* CdCu2SiSe4 in #121: HLE17 computed band gap 1.15 eV
* ThSrBr6 in #12, lattice fixed to that of CaThBr6: PET-MAD-S 1.6+D3(BJ) (machine-learned potential) lowest optical phonon at the zone centre (negative if imaginary) 26.27 cm⁻¹
* ordered Cs0.5K1.5S in #115: DFT (PBEsol) lowest optical phonon at the zone centre (negative if imaginary) 56.61 cm⁻¹, mean electronic relative permittivity 3.322, long-wavelength refractive index (mean over directions) 1.823, birefringence (extraordinary less ordinary index) 0.004
* CuRbSe in #187: vdW-DF bulk modulus 34 GPa
* In2Ga3P4Sb in #44: HSE12s computed band gap 0.77 eV
* ordered Sr0.25Ba0.75S in #166: DFT-LDA lowest optical phonon at the zone centre (negative if imaginary) 60.89 cm⁻¹
* Ti2InN in R3m: DFT (PBEsol) energy of formation -1.20 eV/atom
* Al2Ag2Mg in #12, biaxial ε∥ = +1.2%, (001) plane: TASK density of states within about 0.2 eV of the Fermi level 0.227 states/eV per atom
* Cs3At2IBr3Cl3 in #8, lattice fixed to that of Fr3At2IBr3Cl3: DFT (r2SCAN) mean distance to the nearest neighbour 2.930 Å, mean distance from the Cs site to its 14 nearest neighbours 4.070 Å
* monoclinic NiP2, biaxial ε∥ = -1.5%, (010) plane: DFT (PBEsol) (remark: without LO-TO splitting) top optical phonon 474 cm-1
* ordered Sn0.5Ge0.5O2 in #65: PBEsol+SOC computed smallest direct gap 1.012 eV
* spinel TiS2, biaxial ε∥ = -0.75%, (110) plane: OFR2 energy relative to the unstrained cell 0.990 meV/atom, mean in-plane stress, positive in tension -0.877 GPa
* AuPd6Pt in #225: DFT (r2SCAN) density of states within about 0.2 eV of the Fermi level 1.553 states/eV per atom
* WRu5Al4 in P4/mmm: DFT (PBEsol) lowest optical phonon at the zone centre (negative if imaginary) 73.73 cm⁻¹
* Ca6SeTeS4 in #5: r2SCAN+D3(BJ)-ATM (remark: doubtful) mean electron mass 0.41 m_e
* BaLa2ZnSe5 in I4/mcm: DFT (PBEsol) lowest optical phonon at the zone centre (negative if imaginary) 55.17 cm⁻¹